DFT results

A surface O atom (bonded to Si, and to Hf of the adsorbate; 0.2 Å above the adsorbate-free surface's top heavy atom) beside the adsorbed product of the step O-Hf(MeCp)2(OMe)* + H → O-Hf(MeCp)2* + MeOH (earlier: Hf(MeCp)2Me(OMe) binds at O-H and loses Me as CH4) on α-cristobalite SiO2(101) surface with 4.9 single silanol groups per nm² (coverage 0.61 per nm²) was studied in r²SCAN+rVV10 (remark: the product may have lower forms), where its O-Si bond distance equals 1.59 Å and its bond length between surface O and adsorbate Hf equals 2.02 Å.